Simulation summary

At the r²SCAN+rVV10 level, the reaction Zn-O + HCl → Zn-Cl + H-O of one molecule with one Zn-O bond in amorphous Zn2SiO4 network (at one 1.87 Å bond picked as typical, with the attacked Zn bonded to 4 O, and the leaving O to 1 Si and 2 Zn at angles of 111° and 127° to the bond, in the product) (remark: a learned potential made the glass; other bonds change too; the molecule falls apart with no barrier; the attacked bond doesn't fully break) shows a Bader effective charge of the Zn being attacked of 1.38 e, a Bader charge of the leaving oxygen of -1.51 e, a partial charge (Bader) on the molecule's Cl of -0.68 e and a Bader charge on the transferred H atom of 0.66 e. According to r²SCAN+rVV10, the band of the antisymmetric C-H stretch of CH3 bonded to Si (6 modes per cell) at the reacting site after the step O-H* + SiMe3(NMe2) → O-SiMe3* + HNMe2 on Si(100)-(2×1), with one OH and one H on each dimer, and every OH on the same side of the row (1.2 nm² cell) (remark: not checked against measurements; the product may have lower forms) has a surface-normal component of the infrared intensity per cell of 17 km/mol. According to PBEsol on HSE06 geometries, Al on Hf's site next to S on O's site in monoclinic HfO2 in P21/c (charge 0, spin 1/2, on the O site with 3 Hf at a mean 2.08 Å, about C1 symmetry) (remark: this charge is never the stable one) has a total aluminum spin population of 0.00 electrons, a total hafnium spin population of 0.06 electrons, a total oxygen spin population of 0.50 electrons and a total sulfur spin population of 0.44 electrons. At the r²SCAN ΔSCF on r²SCAN+rVV10 geometries level, a C atom (in C3H9OSi; bonded to 3 H and Si; one of 2 alike) of the adsorbed product of the step O-H* + SiMe3(OMe) → O-SiMe2(OMe)* + CH4 on OH-terminated amorphous SiO2 (4.1 OH nm⁻²) (coverage 0.69 per nm²) (remark: not checked against measurements; one small patch, and a learned potential made the glass; the surface is metastable, as it has a lower form; the product may have lower forms) shows a ΔEb C 1s relative to C bonded to 3 H and Si in (CH3)3SiOCH3 vapor of 0.08 eV.